DFT results

formula  case  functional  calculated band gap [eV]
zinc(II) sulfide  (110)-oriented film, roughly 10 Å in thickness, outermost S sites occupied by Te  HSEsol  2.0